DFT results

According to DFT (LDA), the (111) face of B32 ZnLi (slab thickness = 14.0 Å) (remark: doubtful: it includes the strain energy of another functional's geometry) has a surface energy per unit area of 1.60 J/m2.

At the DFT (PBEsol) level, lanthanum lutetium zirconium oxide (La₃LuZr₄O₁₄) (R-3m, No. 166) shows a calculated density of 6.500 g/cm³, a mean nearest-neighbour distance of 2.135 angstrom, a lattice constant a of 7.532 angstrom, a c of 18.41 angstrom, a mean La–neighbor distance (8 nearest neighbors) of 2.524 angstrom and a mean Lu–neighbor distance (8 nearest neighbors) of 2.455 angstrom.

According to DFT (PBEsol), a bismuth dopant on a strontium site (Bi(Sr)) in strontium zirconium tin oxide (Sr₂ZrSnO₆) (I4/m, No. 87) (1/6 substitution) has a calculated max. energy gap near EF of 3.026 eV and a calculated electronic gap between occupied and empty levels of 0.000 eV.

According to HSE03, an atomically thin sheet of GeSb₂Se₂Te₂ (R3m, No. 160) (2 layers thick) has a calculated minimum vertical band gap of 0.242 eV.

At the GFN1-xTB (tight binding) level, Sn₂SiGe₃ (Cmc2₁, No. 36) shows an atomic volume of 26.1 Å3/atom.

At the DFT (LDA) level, the (100) surface of TiPtSi2 (Pmn21) (6.0 Å film) shows a density of states within about 0.2 eV of the Fermi energy of 0.622 states/eV per atom.

At the DFT (LDA) level, the (110) face of rutile germanium oxide (P4₂/mnm, No. 136) (slab thickness = 15.9 Å) shows an IP of 8.13 eV.

At the PBE+D4 level, the (110) face of beta-cristobalite silicon dioxide (I-42d, No. 122) (slab thickness = 12.5 Å) shows a surface energy per unit area of 2.08 J/m2. When SiO2 (phase not stated) is measured, the mean surface energy is 0.2577 J/m² (powder, filler surface in air, sum of dispersion and polar components, gravimetric wetting measurement).

According to DFT (r2SCAN), SnTiZrPb₃O₉ (Pm, No. 6) has a calculated VBM–CBM gap of 3.00 eV.

At the DFT (LDA) level, the (010) face of Si₂GeN₄ (P2₁/m, No. 11) (slab thickness = 5.9 Å) shows a surface energy per unit area of 2.76 J/m2.

At the DFT (r2SCAN) level, Ta3B2 (P4/mbm) shows a calculated VBM–CBM gap of 0.00 eV.

According to LDA (VWN), the (111) face of fcc nickel (slab thickness = 8.1 Å) has a density of states within about 0.2 eV of the Fermi energy of 1.906 states/eV per atom, a degree of spin polarisation around EF of -81.15 % and a maximum spin magnetic moment on a single atom of 0.696 μ_B.

According to DFT (PBE), Pd3Li (Pm-3m) has a lattice constant a of 3.885 angstrom.

At the DFT (r2SCAN) level, Zn2SeTe (R3m) shows a lattice constant a of 4.170 angstrom and a c of 20.41 angstrom.

According to DFT (PBEsol), a neutral silicon monovacancy (V(Si)) (site 1 of 4) in SnSi₄C₅ (Cm, No. 8) (30-atom host supercell) has a calculated max. energy gap near EF of 0.579 eV and a calculated electronic gap between occupied and empty levels of 0.000 eV.

According to DFT (LDA), the (001) surface of Pd (Fm-3m) (11.7 Å film) has a density of states within about 0.2 eV of the Fermi energy of 2.202 states/eV per atom.